DFT results

ordered NiPt<sub>3</sub>Ge<sub>0.5</sub>Si<sub>1.5</sub> (Pm, monoclinic)
functional: PBE
remark: doubtful: the cell and its end members may not have kept one structure
energy of mixing ΔE<sub>mix</sub> (reference states: Ni<sub>8</sub>GeSi<sub>3</sub> and Pt<sub>8</sub>GeSi<sub>3</sub>, both in space group Pm): 11.08 meV atom⁻¹